Calculated properties

Calculations on a neutral Ge-on-Si antisite (next to 2 C) in Si4C3Ge [Amm2] (32-atom cell) with DFT-PBE yield a density of states within about 0.4 eV of the Fermi level of 0.110 states/eV per atom.
Calculations on a (11-20)-oriented surface of TaSiC2 [No. 186] (8.0 Å thick film) with RPBE (remark: doubtful: it includes the strain energy of another functional's geometry) yield a surface energy of 1.72 J/m2.
Calculations on the neutral silicon vacancy (V_{Si}) in CaF2-type cobalt disilicide (24-atom host supercell, Co-rich regime) with DFT-PBE (remark: doubtful: it includes the strain energy of another functional's geometry) yield a formation energy of 1.62 eV.
With PBE+D3, we obtain for a two-dimensional crystal of Bi2Te2S [No. 166] (1 layer thick) an ionization potential of 5.39 eV.
Calculations on Y2ScInN4 [No. 166] with DFT-PBE yield an electron effective mass of 0.41 m_e.
Calculations on titanium orthosilicate (TiSiO4) [No. 65] with DFT-PBEsol yield a bulk modulus of 256 GPa.
With PBE+D3, we obtain for a (100)-oriented surface of GaAl2SbAs2 [No. 119] (8.4 Å thick film) (remark: doubtful: it includes the strain energy of another functional's geometry) a surface energy of 0.75 J/m2.
Experiment gives LaFeO3 (Pnma) an ordered moment of 4.6 μB (for Fe). With DFT (r2SCAN), we obtain for rhombohedral lanthanum ferrite [No. 167] a density of states within about 0.4 eV of the Fermi level of 0.177 states/eV per atom, a spin polarisation near the Fermi level of -14.48 % and a largest spin moment on one atom of 3.906 μB.
With DFT (r2SCAN), we obtain for the (010) surface of Ga3AlN3P [Cm] (6.7 Å film) an ionization potential of 5.55 eV.
With hybrid DFT (HSE06), we obtain for a (11-20)-oriented surface of SrCdSnH2 [No. 156] (11.9 Å thick film) an ionization potential of 4.46 eV.
Calculations on the (100) surface of TaNbP2 [Imm2] (9.9 Å film) with hybrid DFT (HSE06) yield a work function of 4.77 eV.
With MACE-MPA-0+D3(BJ) (machine-learned potential), we obtain for InAlO3 [No. 8] a shear modulus (Hill average) of 59.57 GPa, a Young's modulus (Hill average) of 152.9 GPa, a highest zone-centre vibration of the computed cell of 750.7 cm⁻¹, a Poisson's ratio (Hill average) of 0.283, a longitudinal speed of sound in a polycrystal of 5.927 km/s and a transverse speed of sound in a polycrystal of 3.260 km/s.
With DFT-PBEsol, we obtain for phosphorus replacing tellurium (P_{Te}) in a sheet of tungsten ditelluride (WTe2) (sublattice concentration 1/24) (remark: doubtful) a work function of 4.89 eV.
With DFT (r2SCAN), we obtain for LaTh2Ir3Cd3 [Amm2] a density of states within about 0.4 eV of the Fermi level of 0.622 states/eV per atom and an energy of mixing from ThIrCd and LaIrCd in the P-62m structure of -11.70 meV/atom.
With DFT (LDA), we obtain for a (110) surface slab of NaBi (around 14 Å thick, {100} surface in the parent cubic setting, substitutional K on the outermost Na sites) a work function of 2.34 eV.
With DFT-PBE, we obtain for Sn2GeSeTe2 [No. 156] a lattice constant a of 4.327 Å and a lattice constant c of 11.03 Å.
Calculations on scandium replacing zirconium (Sc_{Zr}) (site 1 of 2) in a sheet of HfZr2TaS8 (sublattice concentration 1/4) with DFT-PBE (remark: doubtful: it includes the strain energy of another functional's geometry) yield a substitution energy of -0.55 eV.
Calculations on NbRu3Al2 [No. 164] with PET-MAD-S 1.6 (machine-learned potential) yield a bulk modulus of 211 GPa.
Calculations on a two-dimensional crystal of Zr4N4Cl3I with DFT-PBE (remark: doubtful) yield an ionization potential of 6.59 eV.
With PBEsol0, we obtain for a neutral fluorine interstitial (F_{i}) in GeSiO4 [No. 5] (36 atoms per supercell) a calculated widest gap near the Fermi level of 3.736 eV, a calculated gap between filled and empty levels of 3.211 eV, a net spin moment of the cell of 1 μB and a largest spin moment on one atom of 0.511 μB.
Calculations on a (001)-oriented surface of hafnium oxysulfide (HfOS) [No. 198] (8.5 Å thick film) with DFT-PBEsol yield a mean distance to the nearest neighbour of 2.146 Å and a distance between the film's outermost nuclei of 7.008 Å.
With DFT-PBE, we obtain for gallium replacing tin (Ga_{Sn}) in SnSi3 [No. 115] (sublattice concentration 1/8) a lattice constant a of 4.034 Å, a lattice constant c of 5.781 Å, a mean distance from the doped site to its 4 nearest neighbours of 2.426 Å and a change in volume per atom of -1.469 %.
Calculations on SnPbCGe [No. 160] with DFT-PBEsol yield a density of states within about 0.4 eV of the Fermi level of 0.403 states/eV per atom.
With DFT-PBE, we obtain for thortveitite-type magnesium pyroarsenate a formation energy of -1.84 eV/atom.